Calculated properties

Compound; Symmetry; Case; Functional; Remark; Lowest principal value of the elastic dipole difference, saddle point minus orientation-averaged ground state (positive = expansive) [eV]; Intermediate principal value of the saddle-point elastic dipole tensor relative to the orientation-averaged ground state (positive = expansive) [eV]; Largest eigenvalue of ΔPij = Pij(saddle) − ⟨Pij(ground state)⟩ averaged over orientations (positive for lattice expansion) [eV]
monoclinic ZrO2; P21/c; Hf migration by the vacancy mechanism, path: the lowest for long-range travel along one line, on Zr's site, paired with a vacancy of Zr, charge -4; HSE06; "a rival form or path lies close; not checked against measurements"; -14.1; 2.7; 6.9
Si2N2O; #36; H_i diffusion, path: the lowest for long-range travel along one line, charge -1; HSE06; "a rival form or path lies close; not checked against measurements"; -8.3; -3.4; -1.3
AlN; -; diffusion of Al-site Sc via Al vacancies, path: the lowest for long-range travel within one plane, charge -3; PBEsol; "a rival form or path lies close; not checked against measurements"; -13.8; 0.6; 8.6
HfZrO4; Pc; Ga migration by the interstitial mechanism, an ordered alloy, path: the lowest for long-range travel along one line, charge +3; PBEsol; "a rival form or path lies close; not checked against measurements"; -13.1; -1.3; 7.2
HfO2; Pca21; B migration by the interstitial mechanism, path: the lowest for long-range travel along one line, charge +3; PBEsol; "a rival form or path lies close; not checked against measurements"; -8.4; 1.1; 5.3
HfSiO4; #141; F_i diffusion, path: the lowest for long-range travel along one line, charge +1; PBEsol; "a rival form or path lies close; not checked against measurements"; -12.8; -5.7; -3.0
C; #227; Be_i diffusion, path: the lowest for long-range travel, charge +2; r²SCAN; this method missed its lab check; -4.3; 7.7; 7.7
MnP-type NiSi; #62; diffusion of Ni-site Mo via Ni vacancies, path: the lowest for long-range travel along one line; PBEsol; "a rival form or path lies close; not checked against measurements"; 4.0; 10.8; 15.7
GaN; -; Pt_i diffusion, path: the lowest for long-range travel within one plane, charge 0; HSE06; not checked against measurements; -5.4; -0.8; 9.8
Si; -; diffusion of Si-site In via Si vacancies, path: the lowest for long-range travel, charge 0; HSE06; the same calculation in r2SCAN missed its lab check; -9.1; -1.3; 13.1
low quartz (SiO2); -; He_i diffusion, path: the lowest for long-range travel along one line, charge 0; HSE06; "an unconfirmed saddle; not checked against measurements"; -1.4; -0.3; 3.0
bixbyite In2O3; #206; diffusion of O-site F via O vacancies, path: the lowest for long-range travel, charge +3; PBEsol; "the pair may not be bound; a rival form or path lies close; not checked against measurements"; -1.7; 4.6; 5.8
ZrSiO4; #141; P_i diffusion, path: the lowest for long-range travel along one line, charge -1; r²SCAN; "a rival form or path lies close; not checked against measurements"; -10.9; -3.0; 7.3
zinc-blende SiGe; F-43m; Br migration by the interstitial mechanism, an ordered alloy, path: the lowest for long-range travel, charge -1; r²SCAN; "a rival form or path lies close; not checked against measurements"; -7.2; 1.1; 9.3
cubic CaF2; -; Li_i diffusion, path: the lowest for long-range travel, charge +1; HSE06; not checked against measurements; 0.6; 2.9; 9.2
monoclinic Ga2O3; -; Ti_i diffusion, path: the lowest for long-range travel along one line, charge +4; HSE06; "a rival form or path lies close; not checked against measurements"; -9.9; 0.1; 21.2
alpha-quartz GeO2; -; C_i diffusion, path: the lowest for long-range travel along one line, charge 0; r²SCAN; "a rival form or path lies close; not checked against measurements"; -12.9; 4.7; 6.7
4H-SiC; -; Ga_i diffusion, path: the lowest for long-range travel within one plane, charge +3; HSE06; "a rival form or path lies close; not checked against measurements"; -6.2; -0.2; 13.0
fluorite-type CoSi2; -; diffusion of Co-site Mg via Co vacancies, path: the lowest for long-range travel; RPBE; not checked against measurements; 0.4; 6.7; 8.4
C54 TiSi2; Fddd; P migration by the vacancy mechanism, path: the lowest for long-range travel along one line, on Si's site, paired with a vacancy of Si; RPBE; "a rival form or path lies close; not checked against measurements"; -2.4; 2.0; 5.6
wurtzite BeO; #186; H_i diffusion, path: the lowest for long-range travel within one plane, charge -1; HSE06; not checked against measurements; -0.4; 2.0; 14.0
Cu2O; #224; Sn_i diffusion, path: the lowest for long-range travel, charge +2; PBEsol; "a rival form or path lies close; not checked against measurements"; -10.5; -9.7; -2.5
TiN; -; diffusion of Ti-site Ag via Ti vacancies, path: the lowest for long-range travel; RPBE; "a rival form or path lies close; not checked against measurements"; 1.3; 9.0; 19.4
alpha-Al2O3; #167; Na_i diffusion, path: the lowest for long-range travel within one plane, charge +1; HSE06; not checked against measurements; 2.2; 4.3; 20.3
Ge; -; W_i diffusion, path: the lowest for long-range travel, charge 0; r²SCAN; "a change of spin could lower the barrier; a rival form or path lies close; this method missed its lab check"; 5.8; 6.4; 13.3
Al; -; diffusion of Al-site Ag via Al vacancies, path: the lowest for long-range travel; PBEsol; this method missed its lab check; -0.2; 0.8; 4.6
β-Si3N4; P63/m; Pd migration by the interstitial mechanism, path: the lowest for long-range travel along one line, charge 0; r²SCAN; not checked against measurements; -1.4; 0.9; 0.9
Ir; -; B_i diffusion, path: the lowest for long-range travel; RPBE; the same calculation in PBEsol missed its lab check; -6.2; 13.3; 13.3
GaP; -; Na_i diffusion, path: the lowest for long-range travel, charge +1; HSE06; "a rival form or path lies close; not checked against measurements"; -3.9; 6.0; 6.0
Rh; Fm-3m; Mn migration by the vacancy mechanism, path: the lowest for long-range travel, on Rh's site, paired with a vacancy of Rh; RPBE; "a rival form or path lies close; the same calculation in PBEsol missed its lab check"; -0.6; 0.3; 9.9
α-Ti; -; diffusion of Ti-site Ge via Ti vacancies, path: the lowest for long-range travel within one plane; r²SCAN; "a rival form or path lies close; the same calculation in PBEsol missed its lab check"; -2.2; -1.5; 8.9
hcp Ru; P63/mmc; Mg migration by the vacancy mechanism, path: the lowest for long-range travel, on Ru's site, paired with a vacancy of Ru; RPBE; "a rival form or path lies close; the same calculation in PBEsol missed its lab check"; -1.0; -0.6; 11.3